Computed values

With GGA-PBEsol, we obtain for a neutral vacant Cr site in La2CoCrO6 in R-3 (40-atom cell) an average nearest-neighbor outward relaxation at the defect site of 0.028 Å and a maximum host-atom displacement of 0.212 Å.
Calculations on a neutral Se antisite on the S site (next to 3 Ta) in HfTaS2Se2 in P3m1 (24-atom cell) with r2SCAN+D3(BJ) yield an average nearest-neighbor outward relaxation at the defect site of 0.042 Å and a maximum host-atom displacement of 0.046 Å.
With r²SCAN, we obtain for a neutral vacant Ga site (7-fold site) in Y3Cu2Ga7 in C2/m (36-atom cell) an average nearest-neighbor outward relaxation at the defect site of -0.107 Å and a maximum host-atom displacement of 0.172 Å.
Calculations on a neutral vacant Rh site (4-fold site) in CaRh2Ge2 in P4/nmm (30-atom cell) with r²SCAN yield an average nearest-neighbor outward relaxation at the defect site of -0.141 Å and a maximum host-atom displacement of 0.165 Å.
Calculations on a neutral Se antisite on the S site in TiPt2S2Se4 in P-3m1 (36-atom cell) with r2SCAN+D3(BJ) yield an average nearest-neighbor outward relaxation at the defect site of 0.050 Å and a maximum host-atom displacement of 0.114 Å.
With r²SCAN, we obtain for a neutral vacant K site (3-fold site) in K7NbAs4 in Pmn21 (24-atom cell) an average nearest-neighbor outward relaxation at the defect site of 0.093 Å and a maximum host-atom displacement of 0.279 Å.
With r²SCAN, we obtain for a neutral N vacancy (site 1 of 5) in Hf5TiCN5 in Pm (24-atom cell) an average nearest-neighbor outward relaxation at the defect site of 0.021 Å and a maximum host-atom displacement of 0.046 Å.
With r²SCAN, we obtain for a neutral vacant Co site in ZrCo3Ni3Ge6 in P31m (39-atom cell) an average nearest-neighbor outward relaxation at the defect site of -0.048 Å and a maximum host-atom displacement of 0.104 Å.
Calculations on a neutral Pd antisite on the Zr site in MgZrPtPd in F-43m (32-atom cell) with r²SCAN yield an average nearest-neighbor outward relaxation at the defect site of 0.054 Å and a maximum host-atom displacement of 0.119 Å.
Calculations on a neutral vacant Te site (site 3 of 6) in Mg2Cd5STe6 in Cm (28-atom cell) with GGA-PBEsol yield an average nearest-neighbor outward relaxation at the defect site of -0.327 Å and a maximum host-atom displacement of 0.970 Å.
Calculations on a neutral Al antisite on the Ir site in MoIr2Al8 in Immm (44-atom cell) with r²SCAN yield an average nearest-neighbor outward relaxation at the defect site of 0.084 Å and a maximum host-atom displacement of 0.115 Å.
Calculations on a neutral Si vacancy (site 3 of 5) in GeSi11 in C222 (24-atom cell) with r²SCAN yield an average nearest-neighbor outward relaxation at the defect site of -0.019 Å and a maximum host-atom displacement of 0.097 Å.
With r²SCAN, we obtain for a neutral B antisite on the Ir site in HfIr3B4 in P63/m (32-atom cell) an average nearest-neighbor outward relaxation at the defect site of -0.098 Å and a maximum host-atom displacement of 0.314 Å.
With r²SCAN, we obtain for a neutral vacant Co site (next to 8 Co and 4 Ni) in MnCo5Ni2 in P4/mmm (32-atom cell) an average nearest-neighbor outward relaxation at the defect site of -0.040 Å and a maximum host-atom displacement of 0.059 Å.
With r²SCAN, we obtain for a neutral vacant Pb site (site 4 of 5) in Pb5CdS3Se3 in Pmm2 (24-atom cell) an average nearest-neighbor outward relaxation at the defect site of 0.152 Å and a maximum host-atom displacement of 0.299 Å.
Calculations on a neutral B antisite on the Ga site (site 1 of 3) in GaBAs2 in P3m1 (48-atom cell) with r²SCAN yield an average nearest-neighbor outward relaxation at the defect site of -0.223 Å and a maximum host-atom displacement of 0.251 Å.